First-principles data

When HF₂⁻-mediated Si–O bond scission in the SiGe model cluster Si(GeH₃)₃-OH in water (associative attack at 1 molar etchant, with 3 more water molecules included explicitly) is calculated with ωB97M-V/SMD//B3LYP-D4 (remark: this method missed its lab check; the change with temperature is unreliable), the largest free energy barrier at 80 °C measured from the reactants or any preceding minimum is 60.4 kJ mol⁻¹ and the decadic logarithm of the Eyring–Polanyi rate per bond in s⁻¹ at 80 °C with etchant at 1 mol dm⁻³ is 3.9.
When Si-H bond oxidation by H₂O₂ with HCl in aqueous solution, SiH(GeH₃)₂-H cluster model of SiGe (concerted oxidation pathway, 3 extra explicit waters, 1 mol L⁻¹ pre-associated etchant) is calculated with ωB97M-V/SMD//B3LYP-D4 (remark: this method missed its lab check; the change with temperature is unreliable; probably too high, as this functional overestimates saddles with a long O-O bond), the largest free energy barrier at 80 °C measured from the reactants or any preceding minimum is 151.2 kJ mol⁻¹ and the log10 of the per-bond transition state theory rate in s⁻¹ at 80 °C with 1 M preformed etchant complex is -9.5.
When the aqueous cleavage of the Si-O bond of SiF-O at a bridgehead of the cage Si(OSiH2O)3SiH (a cluster model of SiO2) by HF2⁻ (associative attack at 1 molar etchant, with 3 more water molecules included explicitly) is calculated with ωB97M-V/SMD//B3LYP-D4 (remark: this method missed its lab check; the change with temperature is unreliable), the largest free energy barrier at 80 °C measured from the reactants or any preceding minimum is 52.5 kJ mol⁻¹ and the decadic logarithm of the Eyring–Polanyi rate per bond in s⁻¹ at 80 °C with etchant at 1 mol dm⁻³ is 5.1.
When the aqueous etch step in which water breaks the Si-H bond of Si(SiH₃)₂(OH)-H (cluster model for silicon) with the aid of H₃PO₄ (associative attack at 1 molar etchant, with 3 more water molecules included explicitly) is calculated with ωB97M-V/SMD//B3LYP-D4 (remark: this method missed its lab check; the change with temperature is unreliable), the largest free energy barrier at 80 °C measured from the reactants or any preceding minimum is 119.2 kJ mol⁻¹, the decadic logarithm of the Eyring–Polanyi rate per bond in s⁻¹ at 80 °C with etchant at 1 mol dm⁻³ is -4.8, the largest free energy barrier at 160 °C measured from the reactants or any preceding minimum is 136.1 kJ mol⁻¹ and the decadic logarithm of the Eyring–Polanyi rate per bond in s⁻¹ at 160 °C with etchant at 1 mol dm⁻³ is -3.5.
When silicon nitride Si-N scission by OH⁻ with N(CH₃)₄⁺ (aqueous, cluster model Si(NH₂)F₂-NHSiH₃) (3 more waters included explicitly, 1 mol dm⁻³ etchant with its components already associated, proceeds associatively) is calculated with ωB97M-V/SMD//B3LYP-D4 (remark: this method missed its lab check; the change with temperature is unreliable; ωB97M-V's Si-N barriers are far below those from measured etch rates), the largest free energy barrier at 80 °C measured from the reactants or any preceding minimum is 62.1 kJ mol⁻¹ and the log10 of the per-bond transition state theory rate in s⁻¹ at 80 °C with 1 M preformed etchant complex is 3.7.
We ran ωB97M-V/SMD//B3LYP-D4 on the aqueous cleavage of the Si-Si bond of SiH3-SiH3 (a cluster model of silicon) by HF2⁻ (6 further explicit waters, etchant at 1 mol/L, direct path with no adduct) (remark: this method missed its lab check; the change with temperature is unreliable) and found that its largest free energy barrier at 80 °C measured from the reactants or any preceding minimum is 111.9 kJ mol⁻¹ and its decadic logarithm of the Eyring–Polanyi rate per bond in s⁻¹ at 80 °C with etchant at 1 mol dm⁻³ is -3.7.
When Si–Si bond oxidation by H₂O₂ in the presence of HF in water (Si(SiH₃)₃-SiH₃ cluster model of Si) (extra explicit H2O: 3, etchant: 1 M and preassociated, oxidation: multistep) is calculated with ωB97M-V/SMD//B3LYP-D4 (remark: this method missed its lab check; the change with temperature is unreliable), the largest free energy barrier at 80 °C measured from the reactants or any preceding minimum is 126.1 kJ mol⁻¹ and the log10 of the per-bond transition state theory rate in s⁻¹ at 80 °C with 1 M preformed etchant complex is -5.8.
When Ga–N bond cleavage in GaF₂(H₂O)-NHGa(OH)₂(H₂O) (a cluster model of GaN) by HCl in aqueous solution (3 extra explicit H2O, [preassociated etchant] = 1 M, via initial coordination of the entering group to the metal) is calculated with ωB97M-V/SMD//B3LYP-D4 (remark: this method missed its lab check; the change with temperature is unreliable; the metal has fewer neighbors than in many solids, so may react far more easily than its film; the metal may hold too few waters; ωB97M-V's barriers on metals are below measured ones; forms with a further bridge, which can be much lower, were left out), the largest free energy barrier at 80 °C measured from the reactants or any preceding minimum is 58.3 kJ mol⁻¹ and the log10 of the per-bond transition state theory rate in s⁻¹ at 80 °C with 1 M preformed etchant complex is 4.2.
When the aqueous oxidation of the Si-C bond in Si(OH)₂F-CH₂SiH₃, a cluster model of SiC or SiCO, by H₂O₂ (multistep oxidation in 1 M etchant with 3 extra explicit solvent waters) is calculated with ωB97M-V/SMD//B3LYP-D4 (remark: this method missed its lab check; the change with temperature is unreliable; probably too high, as this functional overestimates saddles with a long O-O bond), the largest free energy barrier at 80 °C measured from the reactants or any preceding minimum is 155.0 kJ mol⁻¹ and the decadic logarithm of the Eyring–Polanyi rate per bond in s⁻¹ at 80 °C with etchant at 1 mol dm⁻³ is -10.1.
When Ge–O bond cleavage in Ge(OH)₃-OSiH₃, a cluster model of oxidized SiGe, via acidic hydrolysis with H₃O⁺ in aqueous solution (no further explicit waters, etchant at 1 mol/L, associative path) is calculated with ωB97M-V/SMD//B3LYP-D4 (remark: this method missed its lab check; the change with temperature is unreliable; with so few waters the barrier may be far off), the largest free energy barrier at 80 °C measured from the reactants or any preceding minimum is 58.9 kJ mol⁻¹, the decadic logarithm of the Eyring–Polanyi rate per bond in s⁻¹ at 80 °C with etchant at 1 mol dm⁻³ is 4.2, the largest free energy barrier at 160 °C measured from the reactants or any preceding minimum is 70.1 kJ mol⁻¹ and the decadic logarithm of the Eyring–Polanyi rate per bond in s⁻¹ at 160 °C with etchant at 1 mol dm⁻³ is 4.5.
When Ge–Si bond cleavage in Ge(OH)F₂-SiH₃ (a cluster model of SiGe) by HF in aqueous solution (associative attack at 1 molar etchant, with 3 more water molecules included explicitly) is calculated with ωB97M-V/SMD//B3LYP-D4 (remark: this method missed its lab check; the change with temperature is unreliable; ωB97M-V's barriers for Ge and SiGe are far above those from measured etch rates), the largest free energy barrier at 80 °C measured from the reactants or any preceding minimum is 203.6 kJ mol⁻¹ and the decadic logarithm of the Eyring–Polanyi rate per bond in s⁻¹ at 80 °C with etchant at 1 mol dm⁻³ is -17.2.
When the Ge(GeH₃)(OH)₂-GeH₃ + F⁻ reaction in water (Ge-Ge cleavage, Ge cluster model) (associative path, 1 extra explicit water, 1 M etchant) is calculated with ωB97M-V/SMD//B3LYP-D4 (remark: this method missed its lab check; the change with temperature is unreliable; with so few waters the barrier may be far off; ωB97M-V's barriers for Ge and SiGe are far above those from measured etch rates), the largest free energy barrier at 80 °C measured from the reactants or any preceding minimum is 86.8 kJ mol⁻¹ and the decadic logarithm of the Eyring–Polanyi rate per bond in s⁻¹ at 80 °C with etchant at 1 mol dm⁻³ is 0.0.